BEEF-vdW run on Nb2MoCrN4 (space group C2/m, no. 12), neutral Cr antisite on the Nb site, 32-atom cell, chemical potentials of the pure elements (remark: doubtful: it includes the strain energy of another functional's geometry) finished: defect formation energy = 1.46 eV
HSE06+D3(BJ) run on Ti2Sn3Se10 (space group P-1), Al substituting for Sn (site 2 of 2), 1 in 6 (remark: doubtful: it includes the strain energy of another functional's geometry) finished: substitution energy = -1.10 eV
HSE06 run on chalcopyrite GaAlAs2 (1 1 0), film thickness 6.0 Å finished: mean distance to the nearest neighbour = 2.442 Å, distance between the film's outermost nuclei = 4.473 Å, shortest distance between two atoms = 2.427 Å
HSE06 run on lead hexafluorozirconate, thin (110)-oriented layer, thickness ≈ 9 Å, Cl substituted for the outermost F finished: calculated smallest direct gap = 5.546 eV
r2SCAN run on Mg2GdAg (space group I4/mmm, no. 139), Sn replacing Mg, on 1 of 16 sublattice sites (remark: doubtful) finished: density of states within about 0.4 eV of the Fermi level = 0.419 states/eV per atom
DD-r2SCANH run on KSe (space group P-62m), neutral K interstitial, 36-atom cell (remark: doubtful) finished: net spin moment of the cell = 1 μB
LDA run on eulytite (bismuth orthosilicate) (remark: doubtful: it includes the strain energy of another functional's geometry) finished: energy of formation = -2.29 eV/atom
vdW-DF-cx run on La8As3PSe4 (space group R-3m, no. 166), Hf replacing La (next to 2 As, 1 P and 3 Se), on 1 of 16 sublattice sites finished: density of states within about 0.4 eV of the Fermi level = 0.444 states/eV per atom
r2SCAN run on Sr2Mg5In3 (space group P-4m2, no. 115), neutral In antisite on the Mg site (site 1 of 4), 30 atoms per supercell finished: mean outward shift of the defect site's first shell of neighbours = -0.020 Å, largest shift of a host atom = 0.040 Å
MACE-MPA-0 (machine-learned potential) run on Si7C (space group I-42m, no. 121) finished: volume = 17.3 Å³/atom
r2SCAN run on YScInN3 (1 0 0) (space group P4/nmm, no. 129), film thickness 8.3 Å (remark: doubtful: the gap is so narrow that the bands may be crossed or inverted) finished: calculated smallest direct gap = 0.104 eV
r2SCAN run on TaTi3V6Cu2 (space group R3m, no. 160) finished: volume = 14.4 Å³/atom
r2SCAN+D3(BJ)-ATM run on In6GaP4As3 (space group P1, no. 1), neutral In antisite on the P site (site 3 of 4), 28 atoms per supercell finished: calculated gap between filled and empty levels = 0.000 eV
r2SCAN run on ScCoH3 (1 0 0) (space group Cmcm, no. 63), film thickness 3.4 Å finished: surface energy = 1.34 J/m2
HSE06 run on La3B2N4, thin (100)-oriented layer, thickness ≈ 7 Å, Y substituted for the outermost La finished: work function = 3.13 eV
LDA run on ZrAuIn (10-10) (space group P-62m, no. 189), film thickness 12.4 Å finished: work function = 3.82 eV
PBEsol run on CaAuZn3 (space group C2/c, no. 15), In replacing Au, on 1 of 6 sublattice sites finished: density of states within about 0.4 eV of the Fermi level = 0.442 states/eV per atom
PBEsol run on Rb4O8ICl3 (space group Imm2, no. 44) finished: volume = 20.2 Å³/atom
LDA run on HfZrSe10 (space group Amm2, no. 38) finished: volume = 24.6 Å³/atom
PBEsol run on LuFeNO (space group P4/mmm, no. 123) finished: lattice constant a = 3.262 Å, lattice constant c = 4.296 Å, density = 9.473 g/cm³, mean distance to the nearest neighbour = 2.148 Å, shortest distance between two atoms = 2.148 Å
r2SCAN run on strontium scandate (space group Cmcm, no. 63), neutral vacancy on the O sublattice (next to 4 Sc), 42 atoms per supercell finished: mean outward shift of the defect site's first shell of neighbours = 0.062 Å, largest shift of a host atom = 0.064 Å
r2SCAN run on In4GaP3As2 (space group Imm2) finished: lattice constant a = 4.161 Å, lattice constant b = 20.90 Å, lattice constant c = 5.881 Å, density = 5.013 g/cm³, mean distance to the nearest neighbour = 2.503 Å, shortest distance between two atoms = 2.376 Å
HSE06 run on Zr3InB (space group Pm-3m, no. 221) finished: density of states within about 0.4 eV of the Fermi level = 0.422 states/eV per atom
r2SCAN run on Sc5GaN6 (space group Pmmm, no. 47), neutral vacancy on the Sc sublattice (site 1 of 3), 48 atoms per supercell (remark: doubtful: the moment doesn't fit the electron count, so bands are partly filled on this k-mesh) finished: net spin moment of the cell = 0.561 μB, largest spin moment on one atom = 0.148 μB